We ran r²SCAN on La2Au4InGe3 (No. 115) and found that its V/N is 21.7 Å3/atom. We ran r²SCAN on V5Ge (Cmmm) and found that its V/N is 13.4 Å3/atom.